Calculated properties

| Formula | Space group | System | Theory | Remark | Result |
|---|---|---|---|---|---|
| Co1 Ru1 Sc1 Zr1 | P4mm | biaxial ε_∥ = -2.4%, (100) plane | WC | - | density of states within about 0.2 eV of the Fermi energy 0.450 states/eV per atom; average v_F 3.486 10⁵ m/s |
| S4 Te2 Zr3 | P-3m1 | - | hybrid DFT (HSE06) | - | density of states within about 0.2 eV of the Fermi energy 0.130 states/eV per atom |
| ScMnNi4 | F-43m | - | DFT (PBEsol) | - | density of states within about 0.2 eV of the Fermi energy 0.870 states/eV per atom; spin polarisation in the vicinity of the Fermi level -43.95 %; Hill-averaged shear modulus G_H 81.99 GPa; Young's modulus (Voigt–Reuss–Hill average) 212.1 GPa; elastic tensor component C11 259.9 GPa; elastic tensor component C12 126.8 GPa |
| yuanjiangite (AuSn) | - | uniaxially strained by -1% along [0001] | rev-vdW-DF2 | - | density of states within about 0.2 eV of the Fermi energy 0.342 states/eV per atom; average v_F 11.29 10⁵ m/s; strain energy 0.815 meV atom⁻¹; uniaxial stress σ (positive in tension) -1.193 GPa |
| NbZr2CN2 | Imm2 | on the lattice of HfZr2CN2 | hybrid DFT (HSE06) | - | density of states within about 0.2 eV of the Fermi energy 0.267 states/eV per atom |
| C1 Si1 | Amm2 | - | DFT (LDA) | - | density of states within about 0.2 eV of the Fermi energy 0.262 states/eV per atom |
| ZnAgIn | P4/nmm | on the lattice of AuAgIn | DFT (PBEsol) | - | density of states within about 0.2 eV of the Fermi energy 0.251 states/eV per atom; Drude ħω_p (rms average over x, y and z) 7.420 eV; ab-plane unscreened plasma frequency 7.953 eV; ħω_p,c 6.220 eV; ρ_0λ averaged over transport directions 11.56 10⁻¹⁶ Ω m²; basal-plane resistivity scaling figure of merit (ρ_0λ) 10.07 10⁻¹⁶ Ω m² |
| Pd5PtAg2 | P2/m | - | DFT (r2SCAN) | - | density of states within about 0.2 eV of the Fermi energy 1.326 states/eV per atom |
| Ag1 Cr1 Te4 | P2/m | - | PBEsol+SOC | not the ground state | density of states within about 0.2 eV of the Fermi energy 0.408 states/eV per atom; highest spin magnetic moment among all atomic sites 2.889 Bohr magnetons; largest magnitude of the atomic orbital moment μ_L 0.002 Bohr magnetons |
| Ba1 Ga1 O1 Sr2 | P4/mmm | - | SOGGA | - | density of states within about 0.2 eV of the Fermi energy 0.782 states/eV per atom; Hill-averaged shear modulus G_H 25.19 GPa; Young's modulus (Voigt–Reuss–Hill average) 62.71 GPa; elastic tensor component C11 70.97 GPa; elastic tensor component C12 37.41 GPa; elastic tensor component C13 18.32 GPa |
| Ti2Ga3N5 | Imm2 | - | DFT (PBEsol) | - | density of states within about 0.2 eV of the Fermi energy 0.358 states/eV per atom; Hill-averaged shear modulus G_H 77.42 GPa; Young's modulus (Voigt–Reuss–Hill average) 204.4 GPa; ν_H 0.320; longitudinal acoustic velocity (polycrystalline average) 7.391 km/s; transverse elastic wave velocity in the polycrystal 3.803 km/s |
| AlRh2NiC | P4/mmm | - | DFT (PBEsol) | - | density of states within about 0.2 eV of the Fermi energy 0.676 states/eV per atom; Hill-averaged shear modulus G_H 68.76 GPa; Young's modulus (Voigt–Reuss–Hill average) 188.5 GPa; elastic tensor component C11 424.7 GPa; elastic tensor component C12 174.6 GPa; elastic tensor component C13 155.1 GPa |
| SrRuGa | P4/nmm | - | optB86b-vdW | - | density of states within about 0.2 eV of the Fermi energy 0.714 states/eV per atom |
| Ni4 Pt1 Zr1 | F-43m | 2.5 GPa | r2SCAN+rVV10 | - | density of states within about 0.2 eV of the Fermi energy 0.932 states/eV per atom |
| BaCuGe3 | I4mm | on the lattice of BaAuGe3 | DFT (PBEsol) | - | density of states within about 0.2 eV of the Fermi energy 0.271 states/eV per atom |
| C1 Ga2 Ti6 | P4/mmm | - | hybrid DFT (HSE06) | - | density of states within about 0.2 eV of the Fermi energy 0.636 states/eV per atom |
| C2 Ge1 Pb5 | P3m1 | - | hybrid DFT (HSE06) | - | density of states within about 0.2 eV of the Fermi energy 0.296 states/eV per atom |
| Au1 Ba1 Cd2 Zn1 | I4mm | constrained to the BaMg2AuZn lattice | DFT (r2SCAN) | - | density of states within about 0.2 eV of the Fermi energy 0.585 states/eV per atom; Drude ħω_p (rms average over x, y and z) 5.145 eV; ab-plane unscreened plasma frequency 5.234 eV; ħω_p,c 4.961 eV; ρ_0λ averaged over transport directions 13.03 10⁻¹⁶ Ω m²; basal-plane resistivity scaling figure of merit (ρ_0λ) 12.06 10⁻¹⁶ Ω m² |
| In3 P1 Sb2 | P3m1 | - | rVV10 | - | density of states within about 0.2 eV of the Fermi energy 0.064 states/eV per atom |
| Cr1 V4 | R-3m | [11-20], [0001] shear strain component = +0.75% | DFT (LDA) | - | density of states within about 0.2 eV of the Fermi energy 1.394 states/eV per atom |
| Al1 Lu1 O1 Y2 | P4/mmm | 5 GPa | vdW-DF2 | - | density of states within about 0.2 eV of the Fermi energy 0.618 states/eV per atom |
| antiperovskite La3AlC | - | - | DFT (r2SCAN) | - | density of states within about 0.2 eV of the Fermi energy 0.612 states/eV per atom |
| Ni2 Sb1 Zn1 | Fm-3m | - | BEEF-vdW | - | density of states within about 0.2 eV of the Fermi energy 0.380 states/eV per atom; average v_F 6.504 10⁵ m/s |
| Ir1 Ti1 | Cmmm | biaxial ε_∥ = -0.75%, (001) plane | optB86b-vdW | - | density of states within about 0.2 eV of the Fermi energy 0.791 states/eV per atom; average v_F 3.628 10⁵ m/s; strain energy 2.438 meV atom⁻¹; mean in-plane stress (negative in compression) -3.344 GPa |
| Mo2Si3C5 | R3m | -1.5% uniaxial strain along [0001], other dimensions held | HISS | - | density of states within about 0.2 eV of the Fermi energy 0.210 states/eV per atom; strain energy 4.016 meV atom⁻¹; uniaxial stress σ (positive in tension) -7.831 GPa |
| Cu1 Eu2 P2 Pd1 | P-6m2 | - | HISS | - | density of states within about 0.2 eV of the Fermi energy 0.188 states/eV per atom; spin polarisation in the vicinity of the Fermi level 30.56 %; highest spin magnetic moment among all atomic sites 6.949 Bohr magnetons |
| Ca2Ni3As | R-3m | on the lattice of Ca2Rh3As | WC | - | density of states within about 0.2 eV of the Fermi energy 0.636 states/eV per atom |
| Hf1 S3 Sn1 Te1 | P3m1 | - | SCAN+rVV10 | - | density of states within about 0.2 eV of the Fermi energy 0.259 states/eV per atom |
| A15 Nb3Sn | Pm-3n | uniaxially strained by -2% along [111] | sX-LDA | - | density of states within about 0.2 eV of the Fermi energy 1.115 states/eV per atom |
| Pt5 Sb1 Sn1 | P4/mmm | - | DFT (LDA) | - | density of states within about 0.2 eV of the Fermi energy 0.429 states/eV per atom |
| Ge1 O4 Sc2 | R-3m | - | rVV10 | - | density of states within about 0.2 eV of the Fermi energy 0.336 states/eV per atom |
| Ag1 Sn1 | P21/m | - | r2SCAN+rVV10 | - | density of states within about 0.2 eV of the Fermi energy 0.338 states/eV per atom; average v_F 10.14 10⁵ m/s |